Hf4GeSi in P4/mcc, (101) surface, 6.1 Å film
functional: DFT-r2SCAN
work function: 3.39 eV